{"formula": "N4 Nb2 Ta1 Ti1", "sg": "P3m1", "case": "Bi-for-Ta substitution (BiTa), substituted fraction x = 1/4", "xc": "GGA-PBEsol", "DOS near EF (about ±0.4 eV) [states/eV per atom]": 0.321}